crystal  system  functional  remark  result
bixbyite In2O3  nitrogen–germanium complex (N_O–Ge_In), charge +1, spin 1/2, on the In site with 6 O at a mean 2.18 Å, about C1 symmetry, nucleus: O with 1 Ge at 1.98 Å and 3 In at 2.26 to 2.29 Å, 2.64 Å from the atom with the most spin  r2SCAN on HSE06 geometries  this charge is never the stable one  oxygen-17 quadrupole coupling constant (QCC) 3.40 MHz; local spin population from Voronoi analysis 0.073 electrons
reaction MoOCl4(g) + CO(g) → Mo(s) + CO2(g) + 2 Cl2(g)  -  rev-vdW-DF2  this method missed its lab check, putting depositions too far uphill  ΔE_el for the reaction 3.47 eV; reaction free energy ΔG(T = 200 °C, p_i = 1 bar for each gas) 2.99 eV; reaction free energy ΔG(T = 300 °C, p_i = 1 bar for each gas) 2.89 eV; reaction free energy ΔG(T = 400 °C, p_i = 1 bar for each gas) 2.79 eV
reaction cod* → cyclo[CH2CH2CHCHCH2CHCHCH]* + H* on Rh(211)  cod: 1,5-cyclooctadiene  rev-vdW-DF2  -  C–H distance in the transition state, breaking bond 1.37 Å; magnitude of the TS imaginary frequency with the slab atoms held fixed 560 cm-1; Bader charge on the adsorbate in the transition state (net) -0.09 e; ZPE correction to the forward barrier -0.14 eV
reaction Ru(Me-amd)2(CO)2(g) + 2/5 (CH3)3CNH2(g) → Ru(s) + 16/5 CH3NHCHCH2(g) + 2 CO(g) + 3/5 N2(g)  Me-amd: N,N'-dimethylacetamidinate  ωB97M(2) with measured sublimation enthalpies  the same calculation in ωB97M-V missed its lab check  enthalpy change of the reaction at 298 K 3.17 eV